| Formula | System | Functional | Remark | (+1/-1) charge transition level above the VBM of Si0.75Ge0.25 [eV] |
|---|---|---|---|---|
| Si dangling bond (backed by three Si) with added S near the interface of SiO2 on Si0.75Ge0.25(001) strained to Si | depth in Si0.75Ge0.25 = 0.8 Å, relative to interface 2 | r2SCAN | one site in one model; a lower structure may be missing; the passivant also bonds to other atoms; the defect moves or rebonds away from this site; its depth differs with its charge; the same calculation in HSE06 missed its lab check | 0.46 |